{"formula": "BiGaIn₆", "sg": "P4/mmm, no. 123", "case": "neutral Gaᵢ, 32-atom cell", "xc": "r²SCAN+D4", "electronic density of states near the Fermi level (within about 0.4 eV) [states/eV per atom]": 0.426}
{"formula": "CaZrP2", "sg": "R3m", "case": "(11-20) surface, 5.7 Å film", "xc": "PET-OMAD-S (machine-learned potential)", "surface energy [J/m²]": 1.28}